Formula & Space group & Case & Method & Remark & Result \\
\hline
BaLaCuThS5 & Fmmm & - & DFT-r2SCAN & - & magnetic moment per atom 0.00 μB/atom \\
Cs3K2Sr2Ta2O8F3 & C2/m & - & PBE0 & - & formation energy per atom -2.79 eV atom⁻¹ \\
triclinic Bi$_3$Ga$_5$O$_{12}$ & P1 & - & DFT-r2SCAN & - & bulk modulus K 98 GPa \\
(10-4)-oriented monoclinic Zr$_2$Se$_3$S$_3$ surface & P2$_1$/m & - & DFT-r2SCAN & - & γ$_{surf}$ 0.17 J/m2 \\
orthorhombic LiMgCd$_3$InO$_6$ & Fdd2 & - & DFT-r2SCAN & - & crystallographic density D$_x$ 6.79 g/cm^3; energy above the convex hull of competing phases 50 meV atom⁻¹; cohesive energy per atom 3.87 eV atom⁻¹ \\
monoclinic LiHg$_2$AlO$_4$ & P2/c & - & DFT-r2SCAN & - & energy above the convex hull of competing phases 97 meV atom⁻¹ \\
rhombohedral ScSbO$_3$ & R3m & - & DFT-r2SCAN & - & high-frequency dielectric constant ε$_∞$ (r2SCAN) 4.36 \\
triclinic GdBi$_{30}$CrSe$_{40}$S$_8$ & P1 & - & r2SCAN+rVV10 & - & atomic volume 29.5 Å³ per atom \\
BiCu15CdZn8Ge7S32 & P-4 & - & DFT-r2SCAN & - & shear modulus G 30 GPa; tensile modulus 80 GPa \\
rhombohedral PbZn$_2$O$_4$ & R-3 & - & DFT-r2SCAN & - & formation energy per atom -1.26 eV atom⁻¹ \\
(131)-oriented orthorhombic PrNiGe$_3$ surface & Cmmm & treated as non-magnetic & DFT-r2SCAN & - & γ$_{surf}$ 1.05 J/m2 \\
La2YPt2 & R-3 & - & DFT-r2SCAN & - & shear modulus G 16 GPa; tensile modulus 44 GPa \\
triclinic Zn$_2$Be$_8$PoTe$_9$ & P1 & - & HSE06 with spin-orbit coupling & - & HSE06 band gap reduction due to spin-orbit coupling 0.39 eV \\
NaSr2LaMg4Be4Al8N16 & I-4 & no spin & DFT-r2SCAN & - & atomic volume 11.2 Å³ per atom \\
rhombohedral InSb$_3$O$_6$(PO$_4$)$_2$ & R-3m & - & DFT-r2SCAN & - & high-frequency dielectric constant ε$_∞$ (r2SCAN) 3.14 \\
(100)-oriented orthorhombic HTeO$_3$ surface & Pna2$_1$ & another termination & r2SCAN+D4 & may be polar & γ$_{surf}$ 0.91 J/m2 \\